First-principles data

compound & symmetry & case & functional & result \\
\hline
FeWN2 & P-6m2 & +1.5% shear strain between [11-20] and [0001] & SevenNet-l3i5 (machine-learned potential) & ΔE vs. the undeformed cell 0.216 meV/atom; shear stress σ$_s$ 0.442 GPa \\
Sn$_3$S$_2$Se & Immm & (100)-plane biaxial strain: -2% & PBEsol & ΔE vs. the undeformed cell 7.393 meV/atom; mean in-plane stress σ$_∥$ (positive = tensile) -2.340 GPa \\
AlYO3 & P3m1 & +2% biaxial strain in the (0001) plane, other dimensions held & PBE & ΔE vs. the undeformed cell 10.25 meV/atom; mean in-plane stress σ$_∥$ (positive = tensile) 6.454 GPa \\
Sn$_3$SSe$_5$ & P3m1 & (0001) plane strained biaxially by +2%, remaining dimensions unchanged & PBE+D3(BJ) & ΔE vs. the undeformed cell 7.910 meV/atom; mean in-plane stress σ$_∥$ (positive = tensile) 2.455 GPa \\
NbW$_3$Se$_6$Te$_2$ & Pm & ε_[010] = -1.6%, uniaxial & optB88-vdW & ΔE vs. the undeformed cell 2.801 meV/atom; uniaxial tensile stress (negative in compression) -2.401 GPa \\
ordered Sn$_{0.25}$Si$_{0.75}$O$_2$ & C2 & (001)-plane biaxial strain: +3% & PBEsol & ΔE vs. the undeformed cell 1.585 meV/atom; mean in-plane stress σ$_∥$ (positive = tensile) 0.755 GPa \\
ordered AlP$_{0.5}$Sb$_{0.5}$ & R3m & (10$\bar{1}$0) plane strained biaxially by -1.5%, remaining dimensions unchanged & PET-OMAD-S (machine-learned potential) & ΔE vs. the undeformed cell 5.259 meV/atom; mean in-plane stress σ$_∥$ (positive = tensile) -2.374 GPa \\
ZrSi5N8 & I-4 & +1.6% uniaxial strain along [100] & PBE & ΔE vs. the undeformed cell -0.455 meV/atom; uniaxial tensile stress (negative in compression) -0.033 GPa \\
Al2TaNbN4O2 & P1 & -2.4% uniaxial strain along [100], other dimensions held & PBE & ΔE vs. the undeformed cell 4.388 meV/atom; uniaxial tensile stress (negative in compression) -3.382 GPa \\
MgI$_2$ & - & 2D form, +1.6% in-plane uniaxial strain perpendicular to the shortest lattice vector, other dimensions fixed & MACE-MPA-0 (machine-learned potential) & ΔE vs. the undeformed cell 1.234 meV/atom; σ$_{2D}$ (uniaxial, tensile positive) 0.469 N/m \\
ordered In$_{0.5}$Ga$_{0.5}$P & Cm & (001) plane strained biaxially by +1%, remaining dimensions unchanged & PET-OMat-S (machine-learned potential) & ΔE vs. the undeformed cell 2.238 meV/atom; mean in-plane stress σ$_∥$ (positive = tensile) 1.490 GPa \\
ordered CsCl$_{0.5}$Br$_{0.5}$ & P4/mmm & (001)-plane biaxial strain: +2.4% & PBE+D3(BJ) & ΔE vs. the undeformed cell 4.425 meV/atom; mean in-plane stress σ$_∥$ (positive = tensile) 0.811 GPa \\